DFT results

PW91 gives K2AgCoF6 in Fm-3m a magnetic moment per atom of 0.29 Bohr magnetons per atom.
LDA gives Ba2FeMoSe6 in #87 (remark: doubtful) a magnetic moment per atom of 0.18 Bohr magnetons per atom.
PBE gives NaCoCl3 in #63 (+1.6% biaxial strain in the (001) plane, other dimensions held) a magnetic moment per atom of 0.60 Bohr magnetons per atom.
PBE+U gives Cu4Cr3NiO8 in #12 a magnetic moment per atom of 0.12 Bohr magnetons per atom.